Formula; Space group; Functional; Remark; Difference between the lowest direct and fundamental band gaps (E_dir − Eg) in DD-r2SCANH [eV]
SrRa2I6; Immm; DD-r2SCANH with spin-orbit coupling; -; 0.00
Tl2ZnF4; I4/mmm; DD-r2SCANH with spin-orbit coupling; -; 0.02
sulvanite-type copper tantalum telluride; -; DD-r2SCANH with spin-orbit coupling; -; 0.63
InCd2LuS4; P-3m1; DD-r2SCANH with spin-orbit coupling; -; 0.16
LaTe2O5Cl; Amm2; DD-r2SCANH with spin-orbit coupling; -; 0.23
cesium dibromoiodide; Pnma; DD-r2SCANH with spin-orbit coupling; -; 0.01
FrHBr2; C2/m; DD-r2SCANH with spin-orbit coupling; -; 0.00
Ba2NO6H3; P-62m; DD-r2SCANH with spin-orbit coupling; -; 0.00
RhGaO3; P63/mmc; DD-r2SCANH with spin-orbit coupling; -; 0.10
SrThN2; R-3m; DD-r2SCANH with spin-orbit coupling; -; 0.00
Sr2GaNbO6; R-3m; DD-r2SCANH with spin-orbit coupling; -; 0.00
Cs2HfCl6; P-3m1; DD-r2SCANH with spin-orbit coupling; -; 0.00
MgLuLiN2; P3m1; DD-r2SCANH with spin-orbit coupling; -; 0.65
AuCuNa4Sb2; C2/m; DD-r2SCANH with spin-orbit coupling; -; 0.21
SnMgSe2; R-3m; DD-r2SCANH with spin-orbit coupling; -; 0.26
SnBa3Si2O9; C2/c; DD-r2SCANH with spin-orbit coupling; -; 0.04
β-lithium metatitanate; C2/c; DD-r2SCANH; -; 0.19
SnMgNa2S4; P2/m; DD-r2SCANH with spin-orbit coupling; -; 0.23
CdBeS4C4N4; C2; DD-r2SCANH with spin-orbit coupling; -; 0.10
CsCuS; Cmcm; DD-r2SCANH with spin-orbit coupling; -; 0.25
CuKO; Pnma; DD-r2SCANH with spin-orbit coupling; -; 0.00
huntite-type SmAl3B4O12; -; DD-r2SCANH; 4f levels left out; 0.08
antimony selenoiodide; P3m1; DD-r2SCANH with spin-orbit coupling; -; 0.03
Cd3LaTlSe5; P3m1; DD-r2SCANH with spin-orbit coupling; -; 0.10
LiBrCl2; C2/m; DD-r2SCANH with spin-orbit coupling; -; 0.06
CsMgF3; Pm-3m; DD-r2SCANH with spin-orbit coupling; -; 0.05
SrBaLi2Sb2; P63/mmc; DD-r2SCANH with spin-orbit coupling; -; 0.22
HgAg2SI2; Cmc21; DD-r2SCANH with spin-orbit coupling; -; 0.02
CdAlSbTe; R3m; DD-r2SCANH with spin-orbit coupling; -; 0.00
ZnNa2GeO4; Pc; DD-r2SCANH with spin-orbit coupling; -; 0.03
Ra2AcTaO6; R3; DD-r2SCANH with spin-orbit coupling; -; 0.39
rubidium indium molybdate; P-3; DD-r2SCANH with spin-orbit coupling; -; 0.13